DFT results

OFR2 run on Ti3C2O (C2/m) finished: electronic density of states near the Fermi level (within about 0.4 eV) = 0.343 states/eV per atom
r2SCAN run on AgCo (No. 156), Ag-site Cu (site 1 of 2), 1 in 18 finished: electronic density of states near the Fermi level (within about 0.4 eV) = 0.617 states/eV per atom, spin polarization near the Fermi level = -59.32 %, net magnetic moment of the simulation cell (spin only) = 33.48 Bohr magnetons, maximum atom-resolved spin moment = 2.054 Bohr magnetons